Simulation summary

compound, space group, functional, remark, mixing energy relative to Be2Hf and Be2Zr in the P6/mmm structure [meV/atom]
monoclinic ordered Be2Hf0.5Zr0.5, "C2/m, #12", LAK, doubtful: it includes the strain energy of another functional's geometry, 1.713